Computed values

Zr6RuTe2 [P31m], Se substituting for Te, 1 in 6 | SevenNet-l3i5 (machine-learned potential) | substitution energy -0.62 eV
In₆Pd₂Rh [P3̄m1, #164] | MGGAC | density of states within about 0.2 eV of the Fermi level 0.409 states/eV per atom
Nb3W [R-3m], (0001) surface, 4.6 Å film | r2SCAN+SOC | density of states within about 0.2 eV of the Fermi level 1.036 states/eV per atom
LaO₂(010) surface [C2/m, #12], 6.1 Å thin film | HSE | computed smallest direct gap 3.497 eV
O₃Se₅Zn₄ [P4̄3m, #215] | MACE-MPA-0 (machine-learned potential) | highest zone-centre vibration of the computed cell 288.7 cm⁻¹
C₃NNb₂Ti₂ [R3̄m, #166], Mn dopant on a Ti site, sublattice concentration 1/8 | r²SCAN | lattice constant a 3.095 Å | lattice constant c 30.29 Å | mean distance from the doped site to its 6 nearest neighbours 2.163 Å | change in volume per atom -0.831 %
Ga7As6Sb [Cm], S substituting for As (site 1 of 3), 1 in 12 | HSE | computed widest gap near the Fermi level 0.368 eV | computed gap between filled and empty levels 0.000 eV
BCoNSc(100) surface [P4/nmm, #129], 8.2 Å thin film | GGA-PBEsol | surface energy 2.63 J/m2
C₂Y₃ [R3̄m, #166] | vdW-DF3-opt2 | density of states within about 0.2 eV of the Fermi level 0.354 states/eV per atom
Pb₂SSnTe₂ [P3̄m1, #164] | HSEsol | computed band gap 0.54 eV
Al₃La₂Pd₄Zn [C222, #21], neutral vacancy on the La sublattice, 30-site supercell | SCAN+rVV10 | density of states within about 0.4 eV of the Fermi level 0.603 states/eV per atom
Al₂Co₂NiPt(110) surface [P4mm, #99], 3.9 Å thin film | PBEsol+DMFT | largest lasting moment of a d shell in the paramagnet 1.080 μB | largest instantaneous moment of a d shell 1.658 μB | mass enhancement of the quasiparticles 2.939
Fe₃S₄V₂ [Cm, #8] | GGA-PBEsol | density 5.677 g/cm³ | mean distance to the nearest neighbour 2.230 Å | lattice constant a 12.00 Å | lattice constant b 3.228 Å | lattice constant c 8.379 Å | β of the conventional cell 134.2 °
As₃Ga₂In [C222₁, #20] | LDA | computed gap between filled and empty levels 0.024 eV
CoF₅Mg [C2/c, #15], Au dopant on a Mg site, sublattice concentration 1/8 | GGA-PBEsol (remark: not the ground state) | substitution energy 8.55 eV
Ga₅InSb₆ [P2, #3], Ti dopant on a Ga site (site 2 of 3), sublattice concentration 1/10 | B3PW91 | computed widest gap near the Fermi level 1.018 eV | computed gap between filled and empty levels 1.018 eV | net spin moment of the cell 1 μB | largest spin moment on one atom 0.906 μB
Cl₃MoS [P1̄, #2], As dopant on a S site, sublattice concentration 1/8 | rVV10 | net spin moment of the cell 7 μB | largest spin moment on one atom 0.739 μB
Ba₄CaSr₃Te₈ [R3̄m, #166] | PET-MAD-S 1.6 (machine-learned potential) | energy of formation -2.09 eV/atom
monoclinic double perovskite NbO₆ScSr₂(010) surface, 5.7 Å thin film | HSE | surface energy 1.06 J/m2
Au₅Hf [Cmmm, #65] | OFR2 (remark: doubtful: it includes the strain energy of another functional's geometry) | energy of formation -0.27 eV/atom
Ag3Cu4 [I4/mmm] | GGA-PBEsol | energy of formation 0.05 eV/atom
Ge₃Y₅ [P6₃/mcm, #193], Cr dopant on a Ge site, sublattice concentration 1/12 | r2SCAN+rVV10 | substitution energy 3.74 eV
AlGe₂LaTi [I4̄m2, #119], Mo dopant on a Ti site, sublattice concentration 1/5 | GGA-PBEsol | density of states within about 0.4 eV of the Fermi level 0.742 states/eV per atom
Al₈CaSr₃ [R3m, #160] | r²SCAN | density of states within about 0.4 eV of the Fermi level 0.500 states/eV per atom